Computed values

With r²SCAN, we obtain for a triclinic Cu3YGd12O24(01-1) slab (P-1, no. 2) (remark: may be polar) an E_surf of 1.03 J m⁻². Calculations on the (010) face of monoclinic tricalcium tungstate (Ca3WO6) (P2_1/c, no. 14) with r²SCAN yield an E_surf of 1.13 J m⁻². With r²SCAN, we obtain for the (100) face of tetragonal calcium lanthanum sulphide (CaLa2S4) (I-42d, no. 122) (same facet, different termination) (remark: may be polar) an E_surf of 1.00 J m⁻². With r²SCAN, we obtain for a rhombohedral Al2Hf5C3(01-12) slab (R-3m, no. 166) an E_surf of 2.02 J m⁻².